At the revTPSS level, ordered CdSe<sub>0.5</sub>Te<sub>0.5</sub> (F-43m, cubic) shows a calculated E<sub>g</sub> of 0.5 eV. According to DFT (r2SCAN), ordered MgS<sub>0.5</sub>Se<sub>0.5</sub> (P4/mmm, tetragonal) (-1.5% [110] uniaxial strain) has a mean atomic volume of 19 Å³ per atom.